Compound & Symmetry & Case & Method & Remark & Result \\
\hline
CaGa$_{2}$NiRu & I-4m2 & - & r2SCAN meta-GGA & - & lattice parameter along the a axis 4.171 angstrom; cell parameter along the c axis 10.05 angstrom; crystallographic density D$_{x}$ 6.444 g/cc; mean distance to the closest neighbouring atom 2.567 angstrom; shortest interatomic distance 2.401 angstrom \\
C$_{2}$GaSTi$_{4}$ & P-6m2 & - & HSE06 hybrid DFT & doubtful: it includes the strain energy of another functional's geometry & formation enthalpy -1.16 eV atom⁻¹ \\
CMo$_{3}$NTa(1 0 0) & Imm2 & 4.3 Å slab & DFT (PBEsol) & - & vacuum work function 4.11 eV \\
Al$_{10}$CuPtW$_{4}$ & Fmmm & - & AM05 & - & near-Fermi-level density of states (DOS, window half-width ≈ 0.4 eV) 0.362 states/eV per atom \\